Simulation summary

lanthanum-doped wurtzite GaN (8.33% of cation sites), (0001) film at +3% biaxial strain, one quasi-random Ga44La4N48 cell, single domain by r2SCAN+rVV10 (remark: not checked against measurements) → elastic constant C11 261 GPa, elastic constant C12 93 GPa, elastic constant C13 90 GPa, elastic constant C33 297 GPa, elastic constant C44 86 GPa
w-Al0.67Sc0.33N with 4.17% of the anion sites occupied by C and 4.17% by O, stress-free, one quasi-random Al32Sc16C2N44O2 cell, single domain by DFT-LDA (remark: not checked against measurements) → elastic constant C11 307 GPa, elastic constant C12 163 GPa, elastic constant C13 137 GPa, elastic constant C33 191 GPa, elastic constant C44 104 GPa
polar orthorhombic (Pca21) ZrO2 with Sr on 6.25% of the cation sites and Mo on 6.25% of the cation sites, stress-free, one quasi-random Zr28Sr2Mo2O64 cell, single domain, axis 1 the long one and 3 along the polarization as counted from fluorite by DFT (PBEsol) (remark: not checked against measurements) → elastic constant C11 282 GPa, elastic constant C22 332 GPa, elastic constant C33 327 GPa, elastic constant C23 112 GPa, elastic constant C13 88 GPa, elastic constant C12 109 GPa
ZrO2 (polar orthorhombic Pca2₁) doped with Gd on 6.25% of the cation sublattice and charge-balanced by vacancies on 1.56% of O sites, stress-free, one quasi-random Zr30Gd2O63 cell, single domain, axis 1 the long one and 3 along the polarization as counted from fluorite by r2SCAN+rVV10 (remark: not checked against measurements) → elastic constant C11 354 GPa, elastic constant C22 378 GPa, elastic constant C33 381 GPa, elastic constant C23 132 GPa, elastic constant C13 117 GPa, elastic constant C12 147 GPa